Simulation summary

## rhombohedral CsGeBr3 (space group R3m)
r²SCAN+rVV10 results
magnetization M: 0.00 μB/atom

## NaLuTe<sub>2</sub> (space group R-3m, rhombohedral)
r2SCAN results
magnetization M: 0.00 μB/atom

## Pb<sub>3</sub>TiO<sub>6</sub> (space group I4mm, tetragonal)
rev-vdW-DF2 results
magnetization M: 0.00 μB/atom

## RbMg(CO<sub>3</sub>)F (space group P-62m, hexagonal)
r2SCAN results
magnetization M: 0.00 μB/atom